Computed values

Formula & Space group & Functional & Remark & Heat of formation [eV per atom] \\
\hline
TiGeSi & F222, no. 22 & MS2 & doubtful: it includes the strain energy of another functional's geometry & -0.46 \\
SnSi7 & R3 & DFT (r2SCAN) & - & 0.23 \\
CuPtS2 & P-3m1 & MACE-MPA-0 (machine-learned potential) & - & -0.06 \\
Sn2HfSiO8 & P2, no. 3 & r2SCAN+rVV10 & - & -2.57 \\